{"formula": "amorphous InGaZnO4 (cooled at 3 K/ps)", "case": "In atom (bonded to 6 O; 3.92 Å from the defect) at an O vacancy (charge +2; the missing O was bonded to 3 In; nearest metals In at 1.9 Å, In at 2.3 Å, In at 2.3 Å, Ga at 3.0 Å and Ga at 3.5 Å)", "xc": "LAK on r2SCAN geometries", "remark": "such values missed their lab check, which had only other elements; a learned potential made the glass; the sign means little, as η is near 1", "nuclear quadrupole interaction constant C_Q(¹¹⁵In) [MHz]": -198}